| compound | space group | case | functional | remark | result |
|---|---|---|---|---|---|
| H₃Se₂ | P1, no. 1 | at 2 GPa | HSE06+D3 | doubtful | m_h* (harmonic average over directions) 1.012 m_0 |
| Pb₃CdTe₄ | R3̄m, no. 166 | +1.2% biaxial strain in the (0001) plane | r2SCAN meta-GGA | - | m_h* (harmonic average over directions) 0.262 m_0; strain energy E_s 1.848 meV per atom; half-trace of the in-plane stress tensor (compression negative) 0.745 GPa |